r²SCAN+rVV10 predicts that amorphous Sb25As23Ge12Se40 (remark: a learned potential made the glass) has an average Born dynamical charge of arsenic of -0.07 e, an average Born dynamical charge of germanium of 2.23 e, an average Born dynamical charge of antimony of 1.99 e and an average Born dynamical charge of selenium of -1.85 e.
r²SCAN+rVV10 gives amorphous Ge–Te–Se (34 at.% Ge, 23 at.% Te and 43 at.% Se) (remark: a learned potential made the glass; this method failed its lab check; its conductivities tend to be low) an Allen–Feldman thermal conductivity κ_AF at T = 100 K of 0.127 W/mK, an Allen–Feldman thermal conductivity κ_AF at T = 150 K of 0.134 W/mK, an Allen–Feldman thermal conductivity κ_AF at T = 200 K of 0.137 W/mK, an Allen–Feldman thermal conductivity κ_AF at T = 250 K of 0.138 W/mK, an Allen–Feldman thermal conductivity κ_AF at T = 400 K of 0.140 W/mK and an Allen–Feldman thermal conductivity κ_AF at T = 500 K of 0.140 W/mK.
r²SCAN+rVV10 gives amorphous Si-Ca-O-N (cation ratio Si:Ca = 92:8, N/(N+O) = 0.28) (remark: a learned potential made the glass) an optical dielectric constant of 2.64 and a static dielectric constant of 5.55.
r²SCAN+rVV10 predicts that amorphous As–Se–S (33 at.% As, 53 at.% Se and 14 at.% S) (remark: a learned potential made the glass; its conductivities tend to be high) has a glass-limit thermal conductivity at 300 K from Cahill's formula of 0.26 W/mK, a high-temperature amorphous limit of thermal conductivity (Cahill–Pohl) of 0.26 W/mK, a longitudinal sound velocity of 2.15 km s⁻¹ and a transverse sound speed c_T of 1.11 km s⁻¹.
HSE06 hybrid DFT predicts that a cobalt interstitial defect in amorphous LaO (atomic ratio La:O = 40:60) (mean over sites) (remark: this method missed its lab check; a learned potential made the glass) has a vertical transition level (+4 → +3) relative to the valence band maximum of 1.64 eV, a vertical transition level (+4 → +3), depth below the conduction band minimum of 3.13 eV, a vertical transition level (+3 → +2) relative to the valence band maximum of 2.62 eV, a vertical transition level (+3 → +2), depth below the conduction band minimum of 2.15 eV, a vertical transition level (+2 → +3) relative to the valence band maximum of 0.24 eV and a vertical transition level (+2 → +3), depth below the conduction band minimum of 4.53 eV.
r²SCAN+rVV10 predicts that amorphous HfYAlTiOx (Hf:Y:Al:Ti = 48:35:11:6) (remark: a learned potential made the glass; this method failed its lab check; its conductivities tend to be low) has an Allen–Feldman thermal conductivity κ_AF at T = 100 K of 0.415 W/mK, an Allen–Feldman thermal conductivity κ_AF at T = 150 K of 0.577 W/mK, an Allen–Feldman thermal conductivity κ_AF at T = 200 K of 0.697 W/mK, an Allen–Feldman thermal conductivity κ_AF at T = 250 K of 0.783 W/mK, an Allen–Feldman thermal conductivity κ_AF at T = 400 K of 0.919 W/mK and an Allen–Feldman thermal conductivity κ_AF at T = 500 K of 0.961 W/mK.
r2SCAN meta-GGA predicts that amorphous Ti64B30W6 (remark: a learned potential made the glass) has a density of 5.519 g/cm^3, an average atomic coordination of 11.657, an average bond length of 2.665 Å and a ΔE_form of -0.266 eV atom⁻¹.
r2SCAN meta-GGA predicts that amorphous Hf70Cu30 (remark: a learned potential made the glass) has a harmonic heat capacity at 100 K of 0.134 J/g·K, a harmonic heat capacity at 150 K of 0.153 J/g·K, a harmonic heat capacity at 200 K of 0.161 J/g·K, a harmonic heat capacity at 250 K of 0.165 J/g·K, a harmonic heat capacity at 300 K of 0.168 J/g·K and a harmonic heat capacity at 400 K of 0.170 J/g·K.
r²SCAN+rVV10 gives amorphous silicon zinc phosphorus oxide (Zn/(Si+Zn+P) = 0.12, P/(Si+Zn+P) = 0.08) (remark: a learned potential made the glass; the cells have voids; this method failed its lab check; its conductivities tend to be low) an Allen–Feldman thermal conductivity κ_AF at T = 100 K of 0.412 W/mK, an Allen–Feldman thermal conductivity κ_AF at T = 150 K of 0.560 W/mK, an Allen–Feldman thermal conductivity κ_AF at T = 200 K of 0.664 W/mK, an Allen–Feldman thermal conductivity κ_AF at T = 250 K of 0.739 W/mK, an Allen–Feldman thermal conductivity κ_AF at T = 400 K of 0.878 W/mK and an Allen–Feldman thermal conductivity κ_AF at T = 500 K of 0.930 W/mK.
r²SCAN+rVV10 gives amorphous HfSiBaTiOx (Hf:Si:Ba:Ti = 50:24:15:11) (remark: a learned potential made the glass) a glass-limit thermal conductivity at 300 K from Cahill's formula of 0.81 W/mK, a high-temperature amorphous limit of thermal conductivity (Cahill–Pohl) of 0.89 W/mK, a longitudinal sound velocity of 4.50 km s⁻¹ and a transverse sound speed c_T of 2.37 km s⁻¹.
a learned potential predicts that amorphous As–S (46 at.% As and 54 at.% S) has a density of 3.102 g/cm^3, a number density of atoms of 36.075 atoms/nm³ and an average coordination number Z of 2.463.
r²SCAN+rVV10 predicts that amorphous Hf70Y30 oxide (remark: a learned potential made the glass) has an average Born dynamical charge of hafnium of 4.88 e, an average Born dynamical charge of oxygen of -2.48 e and an average Born dynamical charge of yttrium of 3.89 e.